Compound  Symmetry  System  Theory  Substitution energy E_sub [eV]
monoclinic Ti2NbCo6Pt3  Pm, #6  Cu_Pt center (next to 8 Co, 2 Nb and 2 Ti), substitution level 1/6  MACE-MPA-0 (machine-learned potential)  1.4